formula & functional & barrier height from the separately adsorbed reactants [eV] \\
\hline
the reaction CH2C(CH2)CH2O* + O* → CH2C(CH2)CHO* + OH* on Ru(10-11) & RPBE//rev-vdW-DF2 & 1.52 \\